Computed values

Crystal & Symmetry & System & Theory & Remark & Result \\
\hline
B3 beryllium sulphide & - & Be-site Mg ($\mathrm{Mg_{Be}}$), in the growth that favours it most & r²SCAN with HSE06 band edges & - & defect formation enthalpy with the Fermi energy at midgap 0.98 eV \\
monoclinic SbS$_{2}$ & C2/m, no. 12 & S vacancy defect ($\mathrm{Vac_{S}}$), site 4i at 0.42 0 0.45, in the growth that favours it most & r²SCAN+rVV10 with HSE06 band edges & - & defect formation energy at the valence band maximum (q = 0) 0.39 eV; defect formation energy at the valence band maximum (q = -1) 1.75 eV; defect formation energy at the valence band maximum (q = -2) 2.72 eV \\
orthorhombic V$_{3}$O$_{5}$F & Pmn2$_{1}$, no. 31 & - & r²SCAN+U & - & heat of formation -2.61 eV atom⁻¹ \\
monoclinic sodium disilicate(10$\bar{2}$) & P2$_{1}$/c, no. 14 & outermost layer O, subsurface O and Si, from the bulk band edges & r²SCAN & - & electron affinity 2.32 eV \\
monoclinic AgRuF$_{7}$ (silver ruthenium fluoride) & P2$_{1}$/c, no. 14 & neutral Ag vacancy defect ($\mathrm{Vac_{Ag}}$), Ag-rich & r²SCAN+rVV10 & - & defect formation enthalpy ΔH$_{f}$ 3.95 eV \\
ferroelectric orthorhombic hafnium dioxide & - & Ti-Si pair ($\mathrm{Ti_{Hf}}$–$\mathrm{Si_{Hf}}$) & r²SCAN & Si_Hf–Ti_Hf(-4) may not be converged & association energy for $\mathrm{Si_{Hf}}$[2-] + $\mathrm{Ti_{Hf}}$[2-] ⇌ ($\mathrm{Si_{Hf}}$-$\mathrm{Ti_{Hf}}$)[4-] (isolated defects minus complex) -0.32 eV \\
tetragonal Cu$_{4}$SiP$_{8}$(110) & I4$_{1}$/a, no. 88 & outermost layer Cu, subsurface P, Cu and P & r²SCAN & - & workfunction 5.45 eV \\
tetragonal MgRu$_{2}$Ga$_{2}$ intermetallic & P4/mbm, no. 127 & (210) surface plane, outermost layer Mg, subsurface Ga & r²SCAN & - & workfunction 3.82 eV \\